Calculated properties

Crystal, Space group, Case, Method, Remark, Result
wurtzite InN, P63mc, "C on N's site, neutral, 1 unpaired electron, averaged over directions", HSE06 (partly with r2SCAN force constants) + T-matrix and Boltzmann transport, "the same calculation in r2SCAN missed its lab check; leaves out scattering by the defect's spin or reorientation; rough, as its electronic state depends on the k-points", "defect concentration giving Δκ_L/κ_L,0 = −10% at 300 K 3.4e+18 cm⁻³; defect concentration giving Δκ_L/κ_L,0 = −50% at 300 K 5e+19 cm⁻³"
β-Si₃N₄, -, "pair made of a Si antisite on the N site and O replacing N (SiN–ON), charge -1, spin 1/2, on the N site with 3 Si at a mean 1.74 Å and the N site with 3 Si at a mean 1.74 Å, about C1 symmetry, nucleus: Si with 1 O at 1.66 Å, 2 N at 1.73 to 1.75 Å and 1 Si at 2.17 Å, 3.22 Å from the atom with the most spin", DD-PBE0 on HSE06 geometries, the isotropic part lacks core polarization, Fermi-contact hyperfine coupling a for silicon-29 -29.5 MHz; b(²⁹Si) (A∥ = a + 2b) -3.61 MHz
hexagonal ZnO, P6₃mc, "WZ, hydrostatic tensile loading", DFT-r2SCAN, -, "minimum phonon frequency over q-points commensurate with a small supercell at an average linear strain of 10% (excluding acoustic modes at Γ, imaginary given as negative) 2.02 THz"
interstitial-type O defect near the boundary of non-crystalline La₂O₃ on non-crystalline SiO₂, -, "1.8 Å from interface 1 in a-La₂O₃, bonded to 4 La for q = +2 and to 4 La for q = -2", HISS, one site in one model; includes a wider rearrangement of the stack; the defect moves or rebonds away from this site; not converged with the cell's size; the same calculation in HSE06 missed its lab check, defect level (0/-2) above E_V of a-La₂O₃ 2.27 eV
H₃O⁺-assisted hydrolysis of Al(OH)F(H₂O)–OAl(OH)₂(H₂O) (a cluster mimicking Al₂O₃) at the Al–O bond in water, -, "reactants plus 3 explicit H2O, etchant conc. 1 M, hydrolysis route", ωB97M-V/SMD//B3LYP-D4, "this method missed its lab check; includes the metal's uptake of water; the metal may hold too few waters; forms with a further bridge, which can be much lower, were left out", ΔE_elec of the product complex vs. separated reactants -124.5 kJ/mol
corundum (Al₂O₃), -, "pair made of an O monovacancy and La replacing Al (VO–LaAl), N↑ − N↓ equivalent to 1 μB at q = +3 and 0 μB at q = +2", HSE06 + one-dimensional multiphonon theory, "the repulsion is overstated; such values missed their lab check badly, and real capture can be far faster", "hole-capture cross section of the +2 charge state at 300 K, direct multiphonon process 2.6e-24 cm²; hole-capture cross section of the +2 charge state at 450 K, direct multiphonon process 7.6e-23 cm²; C_p (300 K, direct multiphonon capture, defect charge q = +2 before capture) 2e-17 cm³/s; activation energy of the hole capture cross section near 300 K for charge state +2 0.22 eV"
gaseous CH2ClCH2Cl, -, "name: 1,2-dichloroethane", binary-encounter-Bethe (BEB) theory on G0W0 levels//ωB97X-D3(BJ), this method missed its lab check, maximum total ionisation cross section by electron impact 12.2 Å²
Ru(PhEt)(chd) adsorbed on Ru(10-15) precovered with 1.2 PhEt per nm², -, "1.69 nm² cell, PhEt: ethylbenzene, chd: 1,3-cyclohexadiene", rev-vdW-DF2, "an adsorbate's ring lies on the surface, and has nearly left its metal", "shortest bond from adsorbate Ru to surface Ru 2.50 Å; d(C_ads–Ru_surf), shortest 2.16 Å; length of the longest C-C bond within the adsorbed species 1.54 Å; longest Ru-C bond length in the adsorbate 2.54 Å; r(Ru–H) within the adsorbate 1.95 Å; r(C–H) within the adsorbate 1.14 Å"
the reaction Al(CH3)3* → Al(CH3)2* + CH3* on Mo(110) precovered with 8.0 Cl per nm², -, 1.12 nm² cell, harmonic transition-state theory on RPBE//rev-vdW-DF2, "the saddle has no imaginary mode on a rigid slab; the layer rearranges into a higher form than its reference, and a lower one may exist; may be too fast, as any rise to the separated fragments isn't counted; the reactant is unbound in this method, so this means little", "log10(k_1/s⁻¹), forward step, T = 200 °C -10.2; log10(k_1/s⁻¹), forward step, T = 300 °C -6.9; log10(k_1/s⁻¹), forward step, T = 400 °C -4.6"
α-quartz GeO2, P3121, "Se on O's site, with the pure elements as reservoirs", rev-vdW-DF2 with HSE06 band edges, not checked against measurements, formation energy (E_F = E_g/2) 3.21 eV; favored charge state for the Fermi level at the gap center 0.00 e
4H-SiC, P63mc, "vacancy of Si next to interstitial O, on the hexagonal site of Si, net spin 1 μB at charge +1 and 0 μB at charge 0", r2SCAN + one-dimensional multiphonon theory with HSE06 coupling, "the same atoms are lower as another defect; the spin is unsure; may be a broken-symmetry spin state; the carrier changes its orbital on the way; such values missed their lab check badly, and real capture can be far faster", "hole-capture cross section of the 0 charge state at 300 K, direct multiphonon process 2.6e-15 cm²"
amorphous In-Ga oxide (In:Ga = 3:1), -, "O atom (bonded to 3 In; 3.09 Å from the defect) at an O vacancy holding two H (charge +2; as one H on metal and a hydroxyl; the missing O was bonded to 4 In; nearest metals In at 2.2 Å, In at 2.2 Å, In at 2.2 Å, In at 2.7 Å and In at 3.8 Å)", DFT-r2SCAN, "not checked against measurements; a learned potential made the glass; without the cell's charged background, about 0.2 eV higher per unit of positive charge; with the core hole its sign may differ", O 1s XPS binding energy shift (initial-state approximation) referenced to the mean of all O sites in the defect-free film -0.08 eV; defect-induced initial-state shift in the O 1s binding energy of the same atom 0.02 eV
amorphous In-Ga-Zn oxide (In:Ga:Zn = 1:1:2), -, "O atom (neighbours Zn at 1.92 Å (which has 4 O), Zn at 2.01 Å (3 O), Zn at 2.07 Å (4 O), Zn at 2.13 Å (4 O); 2.49 Å from the defect) at an O vacancy (charge 0; the missing O was bonded to 1 In and 3 Zn; nearest metals In at 1.6 Å, Zn at 1.8 Å, Zn at 2.3 Å, Zn at 2.4 Å and Ga at 3.6 Å), 1 eV broadening, energy scale calibrated to ZnO's measured peak", LAK with a full core hole on r2SCAN geometries, not checked against measurements; a learned potential made the glass, cross section at the 1st of 2 maxima in the O K-edge NEXAFS spectrum 1.34 Mb; O K-edge XAS peak cross-section (peak 2 of 2) 0.51 Mb
monoclinic HfO2, P21/c, Sr on Hf's site, DFT-r2SCAN, this charge state isn't settled, Bader charge on Sr for defect charge state q = +2 1.63 e
a-InGaZnO (In:Ga:Zn = 2:1:3), -, "O atom (bonded to 1 In and 3 Zn at 1.95 to 2.16 Å), defect-free, melt-quenched sample 5", r2SCAN with semicore states, such values missed their lab check; a learned potential made the glass, ¹⁷O C_Q 2.43 MHz
α-cristobalite SiO₂(101) with a single-silanol density of 4.9 nm⁻², -, "reaction O-H* + Mg(EtCp)2 → O-Mg(EtCp)* + EtCpH (first ligand exchange), lateral cell size 1.63 nm²", r2SCAN+rVV10, this method missed its lab check on barriers, ΔE‡ relative to the adsorbed reactants 0.23 eV; ΔE‡ relative to separated reactants -0.70 eV; reverse energy barrier from the product state before desorption 0.73 eV